r²SCAN+rVV10 with HSE06 band edges predicts that a magnesium oxide (100) [Fm-3m]/lanthanum fluorosulfide (001) [P4/nmm] junction has a valence-band offset (film minus the substrate) of 0.790 eV and a conduction-band offset (film minus the substrate) of 5.13 eV. r²SCAN predicts that a film of platinum silicide on cadmium selenide (000-1) has a γ_int of 0.766 J m-2. r²SCAN+rVV10 predicts that Ca2PbO4 [Pbam] (partner: Ag(111)) has an adhesion energy per unit area on Ag(111) calculated with r2SCAN+rVV10 of 1.14 J m-2, an adhesion-to-cohesion ratio for contact with silver (111) at the r²SCAN-rVV10 level of 0.48 and an excess energy per unit area of the interface with silver (111) at the r²SCAN+rVV10 level of 1.46 J m-2. r²SCAN predicts that orthorhombic MgZr3N [Cmcm] has a mean atomic volume of 18.7 Å³ per atom. r²SCAN+rVV10 gives the titanium aluminide (101) [P4/mmm]/zinc selenide (110) [F-43m] interface, lattice match 2 a shortest distance across the interface of 2.47 Å and an interface dipole potential of 0.195 eV. r²SCAN+rVV10 with HSE06 band edges gives a cadmium sulfide (10-10) [P6_3mc]/cadmium cyanamide (01-12) [R-3m] junction a valence-band offset (film minus the substrate) of -0.265 eV and a conduction-band offset (film minus the substrate) of -1.67 eV. r²SCAN+rVV10 with HSE06 band edges predicts that P63/mmc MoTe2(0001) on Fm-3m HfO2(111) has a valence-band offset (film minus the substrate) of 2.21 eV and a conduction-band offset (film minus the substrate) of -2.01 eV. PBEsol gives orthorhombic YB2C4 [Cmcm] a net magnetic moment μ of 0.00 μ_B/atom. r²SCAN+rVV10 gives Fm-3m Pt(110) on F-43m GaN(110) (remark: this method failed a lab check: work of separation) an ideal work of separation of 2.42 J m-2. r²SCAN+rVV10 predicts that P-3m1 MgBr2(0001) on P-3m1 Ho2O2Se(0001) has an ideal work of separation of 0.349 J m-2, a shortest distance across the interface of 3.37 Å and an interface dipole potential of -0.570 eV. r²SCAN+rVV10 predicts that the magnesium chloride (0001) [P-3m1]/aluminum phosphide (110) [F-43m] interface has an ideal work of separation of 0.155 J m-2, a shortest distance across the interface of 3.44 Å and an interface dipole potential of -0.0817 eV. HSE06 + SOC gives In0.5Ga0.5As0.9375P0.0625/In0.5Al0.5As0.875P0.125 on InP(001) a conduction-band offset (second layer minus the first layer) of 0.525 eV, a valence-band offset (first layer minus the second layer) of 0.283 eV, a calculated band gap of the first layer of 0.698 eV and a calculated band gap of the second layer of 1.51 eV. r²SCAN+rVV10 gives F-43m AlAs(110) on F-43m BN(110) an ideal work of separation of 0.328 J m-2, a shortest distance across the interface of 1.96 Å and an interface dipole potential of -0.173 eV. r²SCAN with HSE06 band edges gives Y3Si5 on In2AsP(110) (remark: this method failed a lab check: a barrier's change between two contacts on one III–V crystal; this method failed a lab check: a barrier's change between two nitrides or other such compounds on Si or Ge) a Schottky barrier Φ_n of -0.350 eV and a Schottky barrier Φ_p of 1.10 eV. r²SCAN+rVV10 with HSE06 band edges predicts that an AlInN2(010) [Pmc2_1] [wurtzite (10-10)]/zinc germanium nitride (120) [Pna2_1] junction, lattice match 3 has a valence-band offset (film minus the substrate) of 0.141 eV and a conduction-band offset (film minus the substrate) of -0.608 eV. r²SCAN with HSE06 band edges gives a film of zinc on cadmium selenide (10-10) (remark: this method failed a lab check: a barrier's change between two contacts on one III–V crystal; this method failed a lab check: a barrier's change between two nitrides or other such compounds on Si or Ge) a Schottky barrier Φ_n of -0.118 eV and a Schottky barrier Φ_p of 1.53 eV. r²SCAN+rVV10 gives R-3c Al2O3(0001) on Cmc21 Si2N2O(110), fit 2 an ideal work of separation of 2.11 J m-2, a shortest distance across the interface of 1.66 Å and an interface dipole potential of -0.996 eV. r²SCAN+rVV10 with HSE06 band edges gives a magnesium oxide (100) [Fm-3m]/yttrium nitride (100) [Fm-3m] junction a valence-band offset (film minus the substrate) of -2.70 eV and a conduction-band offset (film minus the substrate) of 2.93 eV. r²SCAN+rVV10 with HSE06 band edges predicts that a sodium iodide (110) [Fm-3m]/yttrium orthosilicate (10-1) [C2/c] junction has a valence-band offset (film minus the substrate) of 1.86 eV and a conduction-band offset (film minus the substrate) of -0.235 eV. r²SCAN+rVV10 with HSE06 band edges gives an yttrium monosilicide (111) [Cmcm] contact to zinc fluoride (110) [P4_2/mnm] (remark: this method failed a lab check: a barrier's change between two metals on one substrate) a Schottky barrier Φ_n of 0.306 eV and a Schottky barrier Φ_p of 5.85 eV. r²SCAN+rVV10 predicts that I4/mmm PbF4(001) on R-3 CaPtF6(11-20) has an ideal work of separation of 0.514 J m-2, a shortest distance across the interface of 2.23 Å and an interface dipole potential of 0.600 eV. r²SCAN gives a film of scandium monosilicide on indium arsenide (100) a γ_int of -0.771 J m-2. r²SCAN+rVV10 gives the strontium metaantimonate (11-20) [P-31m]/Mg4Ta2O9(0001) [P-3c1] interface an ideal work of separation of 1.12 J m-2, a shortest distance across the interface of 1.96 Å and an interface dipole potential of 1.30 eV. HSE06 gives tetragonal Na3CuTa4O12 [P-4m2] a calculated electronic band gap of 1.57 eV.